Calculated properties

When Tl2Sc2SnSe6 in C2/m is calculated with r2SCAN+rVV10, the formation enthalpy is -1.15 eV per atom.